With r2SCAN, we obtain for the (01-15) face of SrSn2Bi2 (space group R-3m) a specific surface energy of 0.32 J m-2.
Calculations on the (0001) face of Ca6LaN2 (space group P-3m1) with r2SCAN+rVV10 yield a specific surface energy of 0.54 J m-2.
With r2SCAN+U, with HSE06's ε∞, we obtain for ordered Na3Sr0.5Ca0.5Fe2P3O12 (space group R-3) a top of the phonon spectrum at Γ with the LO–TO correction applied of 1190 1/cm and an inverse effective dielectric constant (1/ε∞ − 1/ε_0) of 0.281.
With r2SCAN+U, we obtain for Ba3Ni2O6 (space group R-3c) a V/N of 14.5 Å³/atom.
Calculations on the (001) face of Mo2Tc (space group P4_2/mmc) with r2SCAN+rVV10 yield a specific surface energy of 3.44 J m-2.
With r2SCAN, we obtain for HfSnO4 (space group Cmmm) (temperature: 300) a maximum directional lattice thermal conductivity at 300 K from the Boltzmann transport equation with r2SCAN of 46.78 W/(m K), a κL (avg., isotopically pure, 300 K, r2SCAN-BTE) of 33.47 W/(m K), a four-phonon (4ph) share of scattering among the phonons responsible for heat transport at 300 K from the Peierls–Boltzmann equation in r2SCAN of 3.5 %, a r2SCAN BTE mean free path Λ50 at 50% thermal conductivity accumulation at 300 K of 76.3 nm, a κph,a (300 K, r2SCAN BTE) of 26.96 W/(m K) and a BTE-calculated b-direction phonon thermal conductivity κph at 300 K in r2SCAN of 24.83 W/(m K).
Calculations on VB2O5 (space group Amm2) with r2SCAN+U yield a max. atomic moment of 0.72 μ_B, a μ_0M_s of 0.00 T and a FM stabilisation energy against the most favourable competing order of -16 meV per magnetic atom.
With r2SCAN, we obtain for the (111) face of InCl (space group Cmcm) a specific surface energy of 0.10 J m-2.